First-principles data

[AM05] Sc₂AlInN₄ [Pm] (remark: doubtful: it includes the strain energy of another functional's geometry): E_form = -1.10 eV per atom